Computed values

* MgPt6Sn in P4/mmm: r²SCAN cell length a 3.972 angstrom, lattice parameter c 7.970 angstrom
* (010) Pd13Sn2 surface in P-1, 11.9 Å slab: GGA-PBEsol WF 4.8 eV
* CsIF6 in R-3, (11-20) surface, 12.2 Å film: r²SCAN mean nearest-neighbor separation 2.100 angstrom, slab thickness between the outermost nuclei 10.59 angstrom, smallest interatomic separation 1.893 angstrom
* KInIBr2 in P1: HSE average volume per atom 40 Å³ per atom
* NaBiHf2O6 in R3, neutral hydrogen interstitial, 40-atom cell, μ_i = μ_i(pure element): r²SCAN defect formation enthalpy ΔH_f 1.6 eV
* β-Y2NCl3 in C2/m, bromine incorporated on the chlorine sublattice (site 2 of 3), substituted fraction x = 1/18: SCAN+rVV10 theoretical largest gap near E_F 2.333 eV, theoretical HOMO-LUMO energy gap ΔE_HL 2.333 eV
* SrSiO3 (strontium metasilicate) in Pm-3m: mBEEF theoretical largest gap near E_F 3.586 eV, theoretical HOMO-LUMO energy gap ΔE_HL 3.586 eV
* La3Ag3Ga6Al2In in F222: MACE-MPA-0 (machine-learned potential) average volume per atom 21 Å³ per atom
* ordered MoS0.5SeTe0.5, antimony incorporated on the tellurium sublattice in a sheet, 25% Sb doping: GGA-PBEsol (remark: doubtful) WF 5.1 eV
* TaV3Mo4 in Pmmm: LDA electronic density of states near the Fermi level (within about 0.4 eV) 0.831 states/eV per atom
* beta′-molybdic oxide in P2_1/c, gold incorporated on the molybdenum sublattice (6-fold site), substituted fraction x = 1/8: TASK total magnetic moment per cell 1 Bohr magnetons, maximum local spin moment 0.817 Bohr magnetons
* In4P3Sb in Amm2, Te substituting for Sb, 1 in 4: r²SCAN+rVV10 (remark: doubtful: it includes the strain energy of another functional's geometry) ΔE_sub 0.2 eV